First-principles data

MoSi2-type Au2Al, (001) plane strained biaxially by -1% by HSE06 -> computed VBM–CBM gap 0.00 eV [measured: unstrained Au2Al (phase not stated): band gap 0 eV (metallic, no gap)]
Cs4Na2Li2Te3Se (Fmm2) by PBEsol -> direction-averaged optical dielectric constant 4.551, long-wavelength refractive index n_∞ averaged over polarisation directions 2.133
delta-Al3Ni2, under +1.5% shear between [0001] and [11-20] by MEAM (force field) (remark: without LO-TO splitting) -> maximum zone-center phonon frequency (no LO-TO splitting) 420 cm-1
D019 Fe3Sn, under +3.6% shear between [11-20] and [0001] by SevenNet-0 (machine-learned potential) (remark: without LO-TO splitting) -> maximum zone-center phonon frequency (no LO-TO splitting) 210 cm-1